DFT results

r²SCAN shifted to the HSE06 gap gives TiO2 (P3121) a lowest photon energy with direct absorption coefficient α_dir ≥ 1 μm⁻¹ of 5.25 eV, a calculated absorption onset energy minus bandgap of 0.01 eV, a lowest photon energy with direct absorption coefficient α_dir ≥ 10 μm⁻¹ of 5.45 eV, a linear absorption coefficient (direct transitions, 589 nm) of 0.00 per μm and an ideal solar cell efficiency η (thickness L = 0.5 μm, direct absorption) of 0.0 %.